First-principles data

Formula & Space group & System & Functional & Volume per atom [A^3/atom] \\
\hline
BaZnBiH & No. 156 & - & DFT-r2SCAN & 24.7 \\
Sn$_{2}$Si & No. 74 & - & DFT-r2SCAN & 29.4 \\
Cs$_{3}$RbS$_{2}$ & No. 115 & pressure: 1 GPa & DFT-PBEsol & 39.4 \\
Ni$_{2}$VSi$_{3}$ & No. 115 & - & DFT-PBEsol & 13.1 \\
TlAlMo2O8 & P-3m1 & - & DFT-PBEsol & 16.4 \\
ZrCoNiSi$_{2}$ & No. 119 & uniaxial strain ∥ [001]: +1% & OFR2 & 13.4 \\
V$_{2}$Al$_{3}$ & No. 12 & uniaxial strain ∥ [001]: -1% & DFT-PBEsol & 14.2 \\
In$_{3}$Ga$_{3}$Al$_{2}$N$_{8}$ & No. 160 & - & DFT-PBEsol & 12.6 \\
V$_{3}$Cr$_{2}$W$_{7}$ & No. 71 & biaxial ε$_{∥}$ = +2.4%, (100) plane & DFT-HSE06 & 14.7 \\
BeHg$_{2}$Zn$_{2}$S$_{5}$ & No. 160 & - & DFT-r2SCAN & 20.9 \\
Lu$_{2}$OSeF$_{2}$ & No. 166 & biaxial ε$_{∥}$ = -1%, (11$\bar{2}$0) plane & DFT-PBEsol & 14.3 \\
SrCaAgP & No. 216 & - & MACE-MPA-0 (machine-learned potential) & 25.7 \\
CoGaSn & No. 216 & - & PET-OMAD-S (machine-learned potential) & 16.7 \\
KLaAg$_{2}$I$_{6}$ & No. 146 & - & PET-OMAD-S+D3(BJ) (machine-learned potential) & 35.0 \\
PbSnSTe & No. 11 & - & DFT-PBEsol & 28.2 \\
MgIn$_{8}$ & No. 139 & - & PET-OMat-S (machine-learned potential) & 26.6 \\